DFT results

* rhombohedral La7OsBr12 [R-3]: r2SCAN+rVV10 net spin moment 0.1 μB per atom
* CrB2O4 [C2/c]: r2SCAN+U volume 8 Å³/atom
* orthorhombic ZrAu4Al2 [Pnma]: r²SCAN Vzz at the Zr nucleus 5.43 ×10²¹ V/m², η of the EFG at Zr 0.09, magnitude of CQ(Zr) 23.1 MHz, highest zero-field quadrupole resonance frequency of the Zr nuclei 6.92 MHz
* rhombohedral CaEu2TeO6 [R-3]: r2SCAN shifted to the HSE06 gap ordinary-ray index of refraction at a wavelength of 589 nm 2.50, refractive index nc at 589 nm 2.46
* monoclinic Ba2Cu(PO4)2 [C2/m]: r2SCAN+U mean-field ordering temperature 39 K, Weiss constant θ -40 K, magnon bandwidth 20 meV, fastest spin-wave speed 16 km/s
* monoclinic Sc3Ti3In2 [Pm]: r²SCAN 5p-projected electron count per In site in the occupied bands 2.9, occupied In 5p band center relative to the Fermi level -1.98 eV
* trigonal Rb3Eu(PO4)2 [P-3m1]: r2SCAN shifted to the HSE06 gap optical absorption edge at 1 μm⁻¹ (direct transitions only) 2.89 eV, computed absorption edge offset above Eg 0.00 eV, optical absorption edge at 10 μm⁻¹ (direct transitions only) 2.90 eV, direct absorption coefficient at 589 nm 0.00 per μm, limiting efficiency of a 0.5-micrometre-thick solar cell based on the direct absorption spectrum 5.8 %
* monoclinic La2CrTaN5 [P2_1]: r²SCAN mean Bader effective charge QB of La 1.92 e, mean Bader effective charge QB of Cr 1.62 e, mean Bader effective charge QB of Ta 2.46 e, mean Bader effective charge QB of N -1.58 e
* orthorhombic La3Pd4Ge4 [Immm]: r²SCAN modulus of rigidity (G) 31.7 GPa, Young's modulus (Y) 86.2 GPa, lateral contraction ratio ν 0.36, crystal density 7.99 g/cm3, modulus of hydrostatic compression 98.0 GPa, elastic anisotropy index Aᵁ 0.16
* Y6Sn2BiTe3 [C2/m]: r2SCAN+rVV10 Vzz at the Sn nucleus 1.30 ×10²¹ V/m², η of the EFG at Sn 0.04, Vzz at the Bi nucleus 4.17 ×10²¹ V/m², η of the EFG at Bi 0.14, magnitude of CQ(Bi) 42.5 MHz, highest zero-field quadrupole resonance frequency of the Bi nuclei 7.08 MHz
* monoclinic Ag2ScO4 [C2/c]: r²SCAN hole effective mass at 5° from the c axis 2.5 mₑ, hole effective mass along the b axis 4.4 mₑ, effective hole mass along a direction tilted 5° from the normal to the b–c plane 10 mₑ
* rhombohedral Ra2La2MgTi3O12 [R-3m]: r²SCAN computed min. direct gap (incl. SOC) 2.71 eV